Q: What does r²SCAN+rVV10 give for a (1 3 -1) slab of As3CuSn2 (Cc, no. 9)?
A: The surface energy is 0.76 J m-2.